Computed values

With r²SCAN, we obtain for PtRhZn4 (C2/m, No. 12) a bare plasma frequency ωpl of 6.58 eV, a root-mean-square Fermi velocity of 9.02 ×10⁵ m/s, a ρλ of 10.7 ×10⁻¹⁶ Ω m², a minimum plasma frequency of 4.87 eV, an ωp,max of 7.58 eV and a product of bulk resistivity and mean free path (ρ0λ) along the optimal axis of 8.49 ×10⁻¹⁶ Ω m².

With r²SCAN, we obtain for AgLa4Ru2 (Cc, No. 9) a bare plasma frequency ωpl of 1.66 eV, a root-mean-square Fermi velocity of 2.24 ×10⁵ m/s, a ρλ of 42.4 ×10⁻¹⁶ Ω m², a minimum plasma frequency of 1.39 eV, an ωp,max of 1.94 eV and a product of bulk resistivity and mean free path (ρ0λ) along the optimal axis of 33.8 ×10⁻¹⁶ Ω m².